Within LDA, the (100) face of monoclinic SrTeF$_{6}$ (space group C2/m, no. 12) (4.5 Å film) (remark: doubtful: it includes the strain energy of another functional's geometry) is found to have a surface energy γ of 0.35 J m⁻².
The (10-10) face of hexagonal Sc$_{3}$Ru$_{2}$IrAl$_{3}$ (space group P-62m, no. 189) (11.7 Å film) was studied in N12 (remark: doubtful: it includes the strain energy of another functional's geometry), where its surface energy γ equals 1.89 J m⁻².
Within PET-MAD-S 1.6 (machine-learned potential), the (10-10) face of wurtzite BP (space group P6$_{3}$mc, no. 186) (8.3 Å film) is found to have a surface energy γ of 1.69 J m⁻².
Within LDA, the (11-20) surface of KIrF6 (space group R-3m) (11.4 Å film) (remark: doubtful: it includes the strain energy of another functional's geometry) is found to have a surface energy γ of 0.21 J m⁻².